Calculated properties

| formula | space group | case | theory | remark | result |
|---|---|---|---|---|---|
| AgAl3 (100) | Pmmn | 7.3 Å film | vdW-DF-cx | doubtful: it includes the strain energy of another functional's geometry | surface energy 1.2 J/m^2 |
| Hg2Zn3S3Te2 | Cm | - | hybrid DFT (HSE06) | - | E_form -0.5 eV/atom |
| InGa2Al3P6 | P3m1 | neutral antisite aluminum on the indium sublattice, 48-atom cell, from the pure elements | DFT (LDA) | doubtful: it includes the strain energy of another functional's geometry | defect formation enthalpy ΔHf -1.0 eV |
| LuCr4Al8 | I4/mmm | neutral Cr-on-Al antisite (14-fold site), 26-atom cell | DFT-PBEsol | - | average displacement of first-nearest-neighbor atoms away from the defect site -0.056 angstrom; largest atomic shift in the host crystal 0.135 angstrom |